First-principles data

monoclinic ZrO2 (space group P21/c), Si on Zr's site, neutral, Si relaxed off the site, 1e20 defects/cm³; r²SCAN + T-matrix and Boltzmann transport (remark: this method missed its lab check; the host's anharmonic force constants fit less well than usual); mean phonon-defect scattering rate from the mass change alone (1.5 THz) 0.22 ns⁻¹; mean phonon-defect scattering rate from the mass change alone (2 THz) 0.68 ns⁻¹; mean phonon-defect scattering rate from the mass change alone (3 THz) 3.8 ns⁻¹; mean phonon-defect scattering rate from the mass change alone (4 THz) 12 ns⁻¹; mean phonon-defect scattering rate from the mass change alone (6 THz) 52 ns⁻¹; mean phonon-defect scattering rate from the mass change alone (8 THz) 51 ns⁻¹
amorphous Ga-Zn oxide (Ga:Zn = 1:2), Ga atom (neighbours O at 1.82, 1.83 and 1.85 Å; H at 1.71 Å; nearest metal Zn at 3.07 Å; 1.71 Å from the defect) at an O vacancy holding one H (charge +1; as H on metal; the missing O was bonded to 3 Ga; nearest metals Ga at 1.8 Å, Ga at 1.9 Å, Ga at 2.5 Å, Zn at 3.4 Å and Zn at 3.6 Å); r²SCAN ΔSCF (remark: not checked against measurements; a learned potential made the glass; includes a lasting rearrangement of the glass; without the cell's charged background, about 0.2 eV higher per unit of positive charge); core-level Ga 2p binding-energy shift (relative to its element's mean in the defect-free film) 0.60 eV
A-type lanthanum(III) oxide, strontium at the lanthanum position next to hafnium at the lanthanum position, charge +1, spin 1/2, about C1 symmetry, nucleus: O with 1 O at 2.42 Å and 5 La at 2.66 to 2.81 Å, with the most spin; HSE06 hybrid DFT (remark: a lower, rearranged state exists); principal ¹⁷O hyperfine value (smallest in size) 52.5 MHz; principal ¹⁷O hyperfine value (middle in size) 53.5 MHz; principal ¹⁷O hyperfine value (largest in size) -280 MHz; core-polarization part of the isotropic ¹⁷O hyperfine coupling 96.9 MHz
fluorine interstitial (F_i) in amorphous In-Ga oxide with In:Ga = 1:1, Fermi level at the conduction band edge, relative to ½F2; DD-PBE0 (remark: a learned potential made the glass; not checked against measurements); standard deviation over sites of the formation energy (charge -1) 0.18 eV
molybdenum monophosphide (MoP) (space group P-6m2, no. 187), interstitial lithium atom; optB86b-vdW on r²SCAN geometries (remark: not checked against measurements); solution energy (against bulk Li) 1.81 eV
indium monophosphide (InP), antisite phosphorus on the indium sublattice next to nitrogen at the phosphorus position, charge +1, spin 1/2, about C3v symmetry, nucleus: P with 4 In at 2.55 to 2.56 Å, 3.71 Å from the atom with the most spin, mean of 3 alike; r²SCAN on HSE06 geometries (remark: this charge is never the stable one); net spin on the atom (in its Voronoi cell) 0.024 electrons
the reaction RhCl3* + Si* → RhCl2* + SiCl* on Si-terminated MnP-type RhSi(011) (axes b < a < c) precovered with 12.6 Si per nm², 1.58 nm² cell; rev-vdW-DF2 (remark: this method missed its lab check on clean surfaces' barriers; the surface itself rearranges; the layer rearranges into a higher form than its reference, and a lower one may exist; it may split as it lands; the barrier may be too high, as the path starts above the reactants' lowest state; the search may have missed a lower arrangement of the layer; further bonds break past the saddle); activation barrier from the separately adsorbed reactants 2.16 eV
amorphous ternary oxide containing indium and gallium in a mole ratio of 1 to 2, O atom (bonded to 1 In and 2 Ga; 2.55 Å from the defect) at an O vacancy with one H 2.3 Å away (charge -1; as H on metal; the missing O was bonded to 1 In and 3 Ga; the metals nearest to the vacant site are Ga at 1.6 Å, Ga at 1.7 Å, Ga at 2.3 Å, In at 2.7 Å and Ga at 3.3 Å); LAK on r²SCAN geometries (remark: such values missed their lab check; a learned potential made the glass; metals trap two of the electrons, and in HSE06 such forms are almost never as stable as charge +1); quadrupole coupling C_Q of ¹⁷O 5.01 MHz
adsorbate-free rutile-type SnO2(110), ordered monolayer of the carboxylic acid C12H22O2 (R-COOH → RCOO* + H*, R = undec-10-enyl, H* on a surface anion), packing density 3.11 molecules/nm², 2 per supercell; rev-vdW-DF2 (remark: sensitive to the slab's thickness); number of gauche bonds in the tails 0 per cell; mean number of bonds to the surface 1.5 per molecule; mean bond length from the molecule's O to the surface's Sn 2.17 Å
reaction Ru(tmm)(CO)3* → Ru(CO)3* + tmm* on Ru(10-15) precovered with 8.9 CO per nm², 1.69 nm² cell, tmm: trimethylenemethane; rev-vdW-DF2 (remark: this method missed its lab check on clean surfaces' barriers; the saddle has no imaginary mode on a rigid slab; the clean surface's value is doubtful); energy of the transition state less that on the clean surface, both relative to the gas 2.54 eV
the first transition state in the aqueous oxidation of the Si-Si bond of SiH(SiH3)F-SiH3 (a cluster model of silicon) by H2O2 with HF, 3 further explicit waters, etchant at 1 mol/L, its parts already together, multistep oxidation; at this point: Si-O forms and H transfer; B3LYP-D4/C-PCM; Si-Si distance (bond to the leaving group) 2.352 Å; magnitude of the imaginary frequency 434 cm-1; Si-O distance (forming bond) 2.469 Å; angle between the forming bond and the bond to the leaving group 82 degrees
amorphous ternary oxide containing gallium and zinc in a mole ratio of 2 to 1, Ga atom (neighbours O at 1.80, 1.80 and 1.92 Å; nearest metal Ga at 2.80 Å; 1.65 Å from the defect) with the most spin in its sphere at an O vacancy with one H 3.6 Å away (charge 0; as H on metal; the missing O was bonded to 2 Ga and 1 Zn; the metals nearest to the vacant site are Ga at 1.6 Å, Ga at 1.8 Å, Zn at 2.1 Å, Ga at 3.2 Å and Ga at 3.3 Å); r2SCAN meta-GGA (remark: a learned potential made the glass; this form is never the stable one in HSE06); net s spin on the atom (in its PAW sphere) 0.055 electrons; net p spin on the atom (in its PAW sphere) 0.093 electrons; net d spin on the atom (in its PAW sphere) 0.015 electrons
α-Al2O3 (space group R-3c), F on O's site next to Zr on Al's site, charge +1, spin 1/2, about C1 symmetry, nucleus: F with 2 Al at 1.79 to 1.98 Å and 1 Zr at 2.12 Å, part of the defect, 2.12 Å from the atom with the most spin; PBEsol on HSE06 geometries (remark: in a test radical the isotropic part was over 25% off the all-electron value); isotropic ¹⁹F hyperfine coupling a 177 MHz; axial ¹⁹F hyperfine coupling b (A∥ = a + 2b) 63.2 MHz
molybdenum (Mo) (space group Im-3m, no. 229), ordered alloy with La on 1 of 16 Mo sites, neutral Mo15La supercell, space group Pm-3m, uniaxial tension along [100], transverse stresses relaxed; RPBE; true tensile stress (at 11.2% tensile strain) 19.8 GPa; true tensile stress (at 12.5% tensile strain) 19.2 GPa
titanium disilicide (TiSi2) (space group Cmcm, no. 63), added P atom, Si-site kick-out, with the displaced Si kept in the cell; RPBE + defect scattering theory (remark: not checked against measurements; less reliable, as a host atom has left its site); residual resistivity in the dilute limit (averaged over directions) 57.0 μΩ cm per at.%
Ir (space group Fm-3m), free-standing 3.11 nm thick (111) film, 14 atomic layers, with 7.8 N atoms/nm² adsorbed in an ordered layer on the top face, 300 K, current along [10-1], by projection on atomic spheres; r2SCAN meta-GGA (remark: the adsorbed layer is unstable against desorbing as molecules); share of the ballistic conductance (on the adsorbed N) 0.6 %; share of the ballistic conductance (layer 1 from the top) 5.9 %; share of the ballistic conductance (layer 2 from the top) 7.4 %; share of the ballistic conductance (layer 3 from the top) 6.3 %; share of the ballistic conductance (layer 4 from the top) 6.8 %; share of the ballistic conductance (layer 5 from the top) 7.3 %